crystal & case & functional & d(Zn_ads–Ni_surf), shortest [Å] & d(O_ads–Ni_surf), shortest [Å] & internal Zn-C bond length of the adsorbate [Å] & longest intra-adsorbate C-C bond length [Å] & internal C-O bond length of the adsorbate [Å] & internal Zn-N bond length of the adsorbate [Å] \\
\hline
Zn(C2H5)(dmap) adsorbed on Ni(111) & dmap: 1-dimethylamino-2-propoxide & rev-vdW-DF2 & 2.45 & 1.96 & 2.02 & 1.53 & 1.45 & 2.25 \\